Calculated properties

Rh(cod)Cp adsorbed on Rh(211) precovered with 7.9 NH per nm², 1.78 nm² cell, cod: 1,5-cyclooctadiene | optB88-vdW//rev-vdW-DF2 (remark: the same calculation in rev-vdW-DF2 missed its lab check on clean surfaces) | formation energy (against Rh(cod)Cp(g)) -1.24 eV
a-InGaO (In:Ga = 1:1), O atom (bonded to 3 In and 1 Ga; to 2 In and 1 Ga without the defect; 2.68 Å from the defect) at interstitial H (charge -1; as H on metal; nearest metals Ga at 1.5 Å, In at 2.3 Å, Ga at 3.2 Å, In at 3.3 Å and Ga at 3.3 Å) | LAK on r2SCAN geometries (remark: such values missed their lab check; a learned potential made the glass; usually not the lowest form at this charge) | oxygen-17 quadrupolar coupling C_Q -2.59 MHz
α-cristobalite SiO2(101) with a single-silanol surface concentration of 4.9 × 10¹⁴ cm⁻², reaction O-B(OiPr)2* + H2O → O-B(OH)(OiPr)* + iPrOH (co-reactant's ligand exchange; following O-H* + B(OiPr)3 → O-B(OiPr)2* + iPrOH; the grafted B is bonded to one O of the surface), 1.63 nm² surface cell | HSE06-D3(BJ)//r2SCAN+rVV10 (remark: r2SCAN+rVV10 missed its lab check on barriers) | activation energy from the adsorbed state 0.79 eV | TS energy relative to isolated reactants 0.17 eV | activation barrier for the reverse reaction, starting from the adsorbed products 0.55 eV | overall energy barrier including desorption (largest rise from any state to a subsequent one) 1.10 eV
sphalerite zinc telluride, Sb at the Zn position (Sb(Zn)), total spin moment of 0 μB in the +1 charge state and 1 μB in the 0 charge state | HISS (remark: this method missed its lab check) | donor level (1+/0) above Ev 1.49 eV | donor level (1+/0) below Ec 1.15 eV
titanium monosilicide in Pnma, #62, Li hopping between interstitial positions, b < c < a | RPBE on r2SCAN geometries (remark: not checked against measurements) | activation energy for migration in the [010] direction 1.56 eV | barrier to long-range 3D migration 1.97 eV | highest saddle-point energy along the Li diffusion path relative to bulk Li 4.24 eV
vapor-phase oxidative addition reaction between Rh(acac)(CO) and HF yielding RhH(acac)F(CO), acac: acetylacetonate | transition-state theory with Eckart tunneling on r2SCAN-D4//ωB97X-D3(BJ) (remark: the same calculation in ωB97M-V missed its lab check on rates; may be far slower at low pressure) | log10(k∞/cm³ molecule⁻¹ s⁻¹) at 100 °C -11.0 | log10(k∞/cm³ molecule⁻¹ s⁻¹) at 200 °C -11.4 | log10(k∞/cm³ molecule⁻¹ s⁻¹) at 300 °C -11.7 | log10(k∞/cm³ molecule⁻¹ s⁻¹) at 400 °C -11.8
C_O defect near the interface between amorphous HfO2 and the amorphous InGaZnO4 beneath it, 1.0 Å deep in a-InGaZnO4, measured from interface 2 | HSE06 (remark: one site in one model; a metastable level; the glass itself may hold the carrier; includes a wider rearrangement of the stack; this method missed its lab check) | ε(+5/+4) − E_VBM, a-InGaZnO4 2.17 eV
a-InGaZnO (In:Ga:Zn = 1:2:1), Ga atom (neighbours O at 1.85, 1.86 and 1.87 Å; H at 1.56 Å; nearest metal In at 3.12 Å; 1.56 Å from the defect) at interstitial H (charge -1; as H on metal; nearest metals Ga at 1.6 Å, Zn at 2.6 Å, Ga at 2.8 Å, Zn at 2.9 Å and In at 3.0 Å) | r²SCAN (remark: such values missed their lab check; a learned potential made the glass; usually not the lowest form at this charge; includes a lasting rearrangement of the glass) | ⁷¹Ga quadrupole coupling constant (C_Q) -15.3 MHz | asymmetry parameter of the nuclear quadrupole interaction 0.73
hydroxylated α-Al2O3(0001), with 5.1 terminal OH and 5.1 bridging OH per nm², etch step *Al + *OH + HBr(g) → *Al-Br + H2O(g) (HBr turning OH into H2O), 1.37 nm² cell | r2SCAN+rVV10 (remark: not checked against measurements) | rxn energy (sep. reactants → sep. products, best site found) -0.34 eV
monoclinic hafnia in P21/c, #14, W-Sc pair (W(Hf)–Sc(Hf)), charge 0, spin 1/2, about C1 symmetry, nucleus: W with 7 O at 1.90 to 2.22 Å, part of the defect and with the most spin | PBEsol on HSE06 geometries | net spin within the atom's Voronoi cell 0.693 electrons
adsorbed CO2 on an unsupported WS2 monolayer, associative (non-dissociative) adsorption at 0.72 nm⁻² | r2SCAN+rVV10 (remark: not checked against measurements) | binding energy to the surface (negative if bound) -0.18 eV
a-InGaZnO (In:Ga:Zn = 1:4:1), Zn atom (bonded to 4 O; 3.94 Å from the defect) at an O vacancy (charge +2; the missing O was bonded to 2 Ga and 1 Zn; nearest metals Zn at 2.0 Å, Ga at 2.4 Å, Ga at 3.0 Å, Zn at 3.5 Å and In at 3.6 Å) | r²SCAN (remark: not checked against measurements; a learned potential made the glass; without the cell's charged background, about 0.2 eV higher per unit of positive charge; with the core hole its sign may differ) | Zn 1s binding energy shift in the initial-state approximation, relative to the Zn mean in the pristine film -0.28 eV | initial-state Zn 1s core-level shift (CLS) from the same atom's binding energy in the pristine structure 0.00 eV
reaction Ru(acac)2(CO)2(g) + Al(C2H5)3(g) → RuAl(s) + 3/2 CHCCCH(g) + 3 C2H4(g) + 6 CO(g) + 7 H2(g), acac: acetylacetonate | rev-vdW-DF2 (remark: this method missed its lab check, putting depositions too far uphill) | electronic energy change of the reaction, ΔE 16.78 eV | Gibbs free energy change at 200 °C for gaseous reactants and products each at 1 bar 4.17 eV | Gibbs free energy change at 300 °C for gaseous reactants and products each at 1 bar 1.99 eV | Gibbs free energy change at 400 °C for gaseous reactants and products each at 1 bar -0.19 eV
gallium(III) arsenide in F-43m, #216, Ga-site Au impurity at the Lomer edge dislocation with As core, Burgers vector 1/2⟨110⟩, line along ⟨110⟩, glide plane (001), core structure: 5/7 ring, one defect per 16.0 Å of line | r²SCAN (remark: the crystal between the cell's cores is strongly sheared) | dNN(Au), bulk, q = -1 2.49 Å | Löwdin atomic charge on Au in the bulk (q = -1) 0.67 e | m_Hirshfeld(Au) in the bulk, q = -1 0.20 μB
O vacancy close to the Ge(110)/GeO2 interface, site in the amorphous GeO2 film, 0.6 Å off interface 1, CN = 2 (Ge) | r²SCAN (remark: one site in one model; one charge is only metastable; the same calculation in HSE06 missed its lab check) | ε(+1/0) − E_VBM, Ge -1.06 eV
zinc-blende GeSi in F-43m, La on Si's site | DD-RSH-CAM (remark: not converged with the cell's size; a charge may not be stable; unreliable, as a larger cell changes the relaxation energy greatly; this method missed its lab check on levels) | relaxation energy for hole capture in charge state -1 0.21 eV
V_O–Cl complex near the a-La2O3/a-SiO2 interface, 0.5 Å deep in a-La2O3, measured from interface 1 | HISS (remark: one site in one model; shallow levels aren't counted; includes a wider rearrangement of the stack; its depth differs with its charge) | stable charge state at the a-La2O3 VBM 1 e | equilibrium defect charge in the n-type limit, EF = EC of amorphous La2O3 -1 e
monoclinic ZrO2 in P21/c, Tc on Zr's site, net spin 2 μB at charge -3 and 1 μB at charge -4, in a metastable form at charge -3 | HSE06 (remark: one charge is never the lowest (negative U); one vibration describes it poorly; the host also self-traps holes; such values missed their lab check) | emission linewidth at 0 K for hole capture by the -4 charge state 0.40 eV
distorted form of the adsorbate-free c-TaN(100) surface, C atom (bonded to 2 H, N and C; one of 4 alike) of intact adsorbed Hf(NEtMe)4, at a coverage of 0.65/nm² | r2SCAN ΔSCF on r2SCAN+rVV10 geometries (remark: not checked against measurements; the thin slab distorts; the surface is metastable, as it has a lower form; the slab is probably too thin, so it may be 0.4 eV off; the hole is probably overscreened in this small cell) | core-level C 1s binding-energy shift (relative to C bonded to 2 H, N and C in gaseous Hf(NEtMe)4, after adding the adsorbate-free surface's work function) -0.92 eV | final-state (screening) part of the C 1s shift (relative to C bonded to 2 H, N and C in gaseous Hf(NEtMe)4, after adding the adsorbate-free surface's work function) -1.95 eV
AlN(10-10) surface with each top-layer Al capped by one NH2 and each top-layer N by one H, band of the antisymmetric N-C stretch of CH3 bonded to N (mixed with the rock of CH3 bonded to N; the lower in wavenumber of 2 such; one mode per cell) at the reacting site after the step N-H* + Hf(NMe2)4 → N-Hf(NMe2)3* + HNMe2, 0.9 nm² supercell | r2SCAN+rVV10 (remark: not checked against measurements; noisy force constants; the product may have lower forms) | per-cell infrared absorption intensity for light polarized normal to the surface 1.1 km/mol
gaseous B(OEt), name: ethoxoboron | G0W0@ωB97X-D3(BJ)//ωB97X-D3(BJ) | binding energy of occupied level 1 counted down from the HOMO, degenerate levels counted once 9.2 eV | binding energy of occupied level 2 counted down from the HOMO, degenerate levels counted once 13.0 eV | binding energy of occupied level 3 counted down from the HOMO, degenerate levels counted once 13.1 eV | binding energy of occupied level 4 counted down from the HOMO, degenerate levels counted once 14.7 eV | binding energy of occupied level 5 counted down from the HOMO, degenerate levels counted once 14.7 eV | binding energy of occupied level 6 counted down from the HOMO, degenerate levels counted once 16.4 eV
α-tellurium dioxide, K at the Te position (K(Te)), Δμi = 0 for all elements, relative to the elemental phases | r2SCAN with HSE06 band edges (remark: not checked against measurements) | defect formation enthalpy with the Fermi energy at midgap -0.41 eV | favored charge state for the Fermi level at the gap center -3 e
4H-silicon carbide, Ag at the Si position (Ag(Si)), 4H polytype, charge -2, spin 1/2, on the hexagonal site of Si, about C1 symmetry, nucleus: C with 3 Si at 1.81 to 1.84 Å and 1 Ag at 2.15 Å, with the most spin | r2SCAN on HSE06 geometries | net spin within the atom's Voronoi cell 0.299 electrons
bare Ru(0001), band of the symmetric Ru-N stretch of N bonded to C and three Ru (mixed with the motion of the slab's own bonds; one mode per cell) at the reacting site after the step NMe2* → NMe* + CH3* (earlier: NMe2 is adsorbed alone), 1.0 nm² cell | rev-vdW-DF2 (remark: not checked against measurements; the product may have lower forms) | per-cell infrared absorption intensity for light polarized normal to the surface 0.0 km/mol
ordered Mg0.5Zn0.5O in Pmc21, #26, Ir at the Mg position (Ir(Mg)), atomically ordered alloy | r²SCAN (remark: the spin is unsure) | μ_Ir in the PAW sphere at defect charge state q = 0 2.04 μB
bixbyite yttria, Hf-Al pair (Hf(Y)–Al(Y)), charge 0, spin 1/2, on the Y site with 6 O at a mean 2.28 Å and the Y site with 6 O at a mean 2.28 Å, about C1 symmetry, nucleus: Y with 6 O at 2.26 to 2.35 Å, 3.8 Å from the atom with the most spin | DD-PBE0 on HSE06 geometries (remark: hardly checked against measurements for such a metal; the orbital term is left out, and may be large; the isotropic part lacks core polarization) | ⁸⁹Y Fermi contact coupling a_iso -21.1 MHz | Y-89 axial HFCC b (A∥ = a_iso + 2b) -2.64 MHz
a single Zn adatom at an A step (with a square microfacet) of Re(0001) | transition-state theory on RPBE with r2SCAN+rVV10's prefactor (remark: the same calculation in r2SCAN+rVV10 missed its lab check on barriers; only a scale, as the barrier is under 3 kT) | k_terrace per path for hopping (T = 100 °C) 1.1e+11 s⁻¹ | k_terrace per path for hopping (T = 250 °C) 2.5e+11 s⁻¹ | k_terrace per path for hopping (T = 400 °C) 4e+11 s⁻¹
SiH3CH3* dissociation to SiH2CH3* + H* on the (110) face of Si-terminated Mo3Si carrying 7.4 CH3 per nm², 1.35 nm² surface supercell | harmonic transition-state theory on r2SCAN+rVV10//rev-vdW-DF2 (remark: the same calculation in rev-vdW-DF2 missed its lab check on clean surfaces' barriers; the layer rearranges into a higher form than its reference, and a lower one may exist; the layer has a lower arrangement that the search missed) | log10(kf/s⁻¹) at 200 °C 10.3 | log10(kf/s⁻¹) at 300 °C 10.8 | log10(kf/s⁻¹) at 400 °C 11.2
the aqueous cleavage of the Si-Br bond of Si(SiH3)3-Br (a cluster model of silicon after a halogen's etch) by water, 6 further explicit waters, in pure water, associative path | PBE0-D3(BJ)/SMD//B3LYP-D4 (remark: this method missed its lab check; the change with temperature is unreliable; rough, as its top isn't a saddle) | lg(k/s⁻¹) per bond from Eyring theory in pure H2O at 80 °C 7.5 | lg(k/s⁻¹) per bond from Eyring theory in pure H2O at 160 °C 7.0
bilayer of α-In2Se3-type Ga2Te3 (fourfold side down) sliding from AbBcA BcCaB to AbBcA CaAbC stacking, registry given bottom first, anions in caps | rev-vdW-DF2 (remark: not checked against measurements; a layer's own planes slip at some shifts, so it may keep its form only by symmetry) | unit-cell parameter frozen at the single-layer value 4.119 Å
4H-SiC(11-20)/SiO2 interface structure, C atom (bonded to 3 Si at 1.78 to 1.81 Å; 2.0 Å from the defect's centre; 5.4 Å into the 4H-SiC from the interface) at a Si vacancy (charge -2; spin moment 2 μB; 3.8 Å into the 4H-SiC from the interface) in a stack | PBEsol ΔSCF on HSE06 geometries (remark: atoms' shifts narrowly missed their lab check; one small model of the interface; the mean of any spin-split line) | shift in the carbon 1s core-electron binding energy from its mean inside the pristine 4H-SiC -2.34 eV
hydrogen-occupied oxygen vacancy (one H) in a-Ga-Sn-Zn-O, metal atomic ratio Ga:Sn:Zn = 1:2:4, q = +1, H–Zn = 1.64 Å, H–Ga = 1.70 Å, nearest O at 2.62 Å from H | r²SCAN (remark: a learned potential made the glass; this method's wavenumbers just missed their lab check) | harmonic ν_max of H 1740 1/cm | net Bader charge of H -0.46 e